First-principles data

trigonal HfGd₂N₃ in P3̄m1 | r2SCAN | average volume per atom 13.8 Å3/atom
Ba6IrBi2 in P21/c | r2SCAN+rVV10 | Ba 5p electron count per atom (filled states) 6.0 | normalized first moment of the occupied Ba 5p projected density of states about EF -14.32 eV | Ir 5d electron count per atom (filled states) 8.9 | normalized first moment of the occupied Ir 5d projected density of states about EF -2.19 eV | Bi 6s electron count per atom (filled states) 1.9 | normalized first moment of the occupied Bi 6s projected density of states about EF -10.34 eV